Formula	System	Theory	Remark	Maximum depth d_max of Kr below the topmost host atom (negative above it) [Å]	Maximum recoil energy of any slab atom [eV]
Cl/Si(100)-(2×1) (two Cl per dimer, one on each atom)	one impact of a neutral 25 eV Kr atom, 0° incidence (along the normal), aimed 0.1 Å from the top Si atom, passing an Cl 1.9 Å above the top at 0.75 Å and an Si at the top at 0.10 Å, slab temperature 0 K	PBEsol molecular dynamics	not checked against measurements; one trajectory, not a mean	-0.15	13.84